DFT results

When β′-AgZn (Pm-3m, #221) is calculated with LDA, the bulk modulus B is 133 GPa.

When SrMg₂CO (P3m1, #156) is calculated with SevenNet-l3i5 (machine-learned potential), the bulk modulus B is 62 GPa.

We ran PBEsol on anatase-type zirconium(IV) oxide and found that its bulk modulus B is 183 GPa. When ZrO2 (phase not stated) is measured, the bulk modulus is 212 GPa.

We ran PBE+D3(BJ) on ZrSeS (P-3m1, #164) and found that its bulk modulus B is 37 GPa.